VH2 → VH + H (gas phase) by r2SCAN-D4//ωB97X-D3(BJ) (remark: not checked against measurements) => bond dissociation energy at 0 K 2.40 eV
the reaction cyclo[C(CHCH)CHCHCHCHCH]* + O* → cyclo[C(CHC)CHCHCHCHCH]* + OH* on Ru(0001) by RPBE//rev-vdW-DF2 => energy barrier measured from the isolated adsorbed reactants 1.48 eV
(-111)-oriented monoclinic HfO2 after surface hydroxylation (2.3 × 10¹⁴ terminal and 2.3 × 10¹⁴ bridging OH groups/cm²), surface O atom (bonded to H and Hf, and to Al of the adsorbate; 0.1 Å above the adsorbate-free surface's top heavy atom) beside the adsorbed product of the step O-H* + AlEt3 → O-AlEt2* + C2H6, coverage = 0.76/nm2 by PBEsol ΔSCF on r2SCAN+rVV10 geometries (remark: its lab check passed, but had no case like this; the product may have lower forms) => E_B(O 1s) (adsorbate-free surface E_vac = 0, calibrated to one experimental line) 537.06 eV, O 1s relative binding energy (substrate line set to zero) 1.71 eV
the gas-phase dissociative ionization e⁻ + Ni(CO)2(NMe3) → Ni(CO)(NMe3)⁺ + CO + 2 e⁻ by PBE0-D3(BJ)//ωB97X-D3(BJ) (remark: not checked against measurements; the double hybrid and the other functionals disagree) => 0 K thermochemical limit for the reaction 7.34 eV
F⁻-promoted hydrolytic rupture of the silicon–silicon bond in a Si(OH)3-SiH3 cluster representing silicon in aqueous medium, 3 additional explicit water molecules, 1 M etchant, associative mechanism by ωB97M-V/SMD//B3LYP-D4 (remark: this method missed its lab check) => electronic part (gas phase) of the Gibbs activation barrier at 25 °C -75.9 kJ mol⁻¹, solvation contribution to the Gibbs free energy of activation (implicit solvent, 25 °C) 87.8 kJ mol⁻¹, zero-point energy contribution to the Gibbs free energy of activation at 25 °C 4.6 kJ mol⁻¹, thermal enthalpy contribution to ΔG‡ at 25 °C -2.6 kJ mol⁻¹, entropy correction (-TΔS) to the Gibbs activation energy at 25 °C 58.0 kJ mol⁻¹
interstitial N2 molecule in amorphous In-Ga-Zn oxide (In:Ga:Zn = 3:1:1), relative to N2 gas with E_F at the conduction band minimum, for a void-adjacent site whose q = 0 configuration is N2 bound end-on to Zn at 2.47 Å, distal N not metal-bound by DD-PBE0 (remark: a learned potential made the glass; not checked against measurements; without dispersion; one site in one model) => defect formation energy E^f[X^q] for q = 0 1.52 eV
am-In2O3, In atom (bonded to 5 O; 2.48 Å from the defect) at interstitial H (charge -1; as a hydroxyl; nearest metals In at 2.5 Å, In at 2.5 Å, In at 2.6 Å, In at 2.8 Å and In at 2.8 Å) by r²SCAN (remark: not checked against measurements; a learned potential made the glass; it may ionize in a larger cell; metals trap two of the electrons, and in HSE06 such forms are almost never as stable as charge +1; includes a lasting rearrangement of the glass; without the cell's charged background, about 0.2 eV higher per unit of positive charge; with the core hole its sign may differ) => In 1s binding energy shift without final-state effects, relative to the In average in the defect-free film -0.15 eV, ΔE_B(In 1s, initial state) with respect to the same site in the defect-free cell -0.30 eV
amorphous Al2O3 surface bearing 7.2 OH groups per nm², tricarbonyl(cycloheptatriene)molybdenum adsorbed on a full inhibitor layer of bis(dimethylamino)dimethylsilane (bound by SiMe2(NMe2)2 + H* → SiC4H12N* + C2H7N; 1.8 per nm²), less one molecule per cell,, 1.11 nm² periodic slab model by r2SCAN+rVV10 (remark: one patch of a glass that a learned potential made; the slab has a lower form) => shortest Mo–O distance between the molecule and the surface (Mo in the molecule, O in the surface) 2.32 Å, shortest O–Al distance between the molecule and the surface (O in the molecule, Al in the surface) 2.03 Å, vertical position of the precursor's Mo atom relative to the topmost non-hydrogen atom of the unperturbed layer, positive above -0.5 Å, net Bader charge of the adsorbed molecule -0.09 e
amorphous In-Ga-Zn oxide (In:Ga:Zn = 4:1:1), In atom (bonded to 7 O; to 6 O without the defect; 2.88 Å from the defect) at interstitial H (charge -1; as a hydroxyl; nearest metals In at 2.4 Å, In at 2.5 Å, In at 2.8 Å, In at 2.9 Å and In at 2.9 Å) by HSE06 on r2SCAN geometries (remark: such values missed their lab check, which had only other elements; a learned potential made the glass; it may ionize in a larger cell; metals trap two of the electrons, and in HSE06 such forms are almost never as stable as charge +1; includes a lasting rearrangement of the glass) => nuclear quadrupole interaction constant C_Q(¹¹⁵In) 213 MHz
In-substituted wurtzite AlN (16.7% cation-site substitution), (0001) film, -1% epitaxial strain, one Al40In8N48 SQS supercell by r2SCAN+rVV10 => density (ρ) 4.216 g cm⁻³, effective polar phonon frequency for E ⊥ c 646 cm^-1, effective frequency of polar phonons polarised along c 596 cm^-1
bare cobalt (0001) facet, etch step CHF3(g) → CHF2 (on 2 Co) + F (on 3 Co) (CHF3 breaking its C-F bond), in-plane supercell area: 0.84 nm2 by r2SCAN+rVV10 => change in zero-point energy from the adsorbed state to the transition state -0.11 eV, ZPVE correction to the saddle-point energy relative to isolated reactants -0.10 eV, zero-point correction to the adsorption energy before reaction 0.01 eV, ZPE correction to the reaction energy (separated reactants → product) -0.07 eV
gaseous VCp⁻, sextet, anion of: (cyclopentadienyl)vanadium by PBE0-D3(BJ)//ωB97X-D3(BJ) (remark: a ground state's spin is unsure) => E_el(quartet) − E_el(sextet) 0.16 eV
the reaction CH3NH2* → CH3* + NH2* on Ni/Si-terminated NiSi(010) (axes b < a < c) by RPBE//rev-vdW-DF2 (remark: not checked against measurements) => ΔE_rxn (species adsorbed separately) -0.73 eV
isolated system of one neutral lanthanum atom and one neutral bismuth atom, ΔE = E_pair − ΣE_atom, lowest electronic state identified by scalar-relativistic CCSD(T) (remark: not checked against measurements) => interatomic potential at 1 Å 401.0 eV, interatomic potential at 1.1 Å 264.6 eV
amorphous InGaZnO4 of low density (4.75 g/cm³), O atom (bonded to 1 In, 1 Ga and 1 Zn at 1.86 to 2.09 Å), defect-free, quenched sample 8 by LAK on r2SCAN geometries (remark: such values missed their lab check; a learned potential made the glass) => ¹⁷O NMR quadrupolar coupling parameter C_Q 4.63 MHz
P21/c monoclinic phase of Hf0.5Zr0.5O2 with Mg dopants at 9.38% of cation sites and charge-neutralizing O vacancies at 4.69% of sites, unstressed, disorder represented by a single Zr15Hf14Mg3O61 quasirandom cell by PBEsol (remark: not checked against measurements) => shortest pseudocubic lattice parameter 5.128 Å, intermediate pseudocubic lattice constant 5.144 Å, longest cell edge in the pseudocubic setting 5.279 Å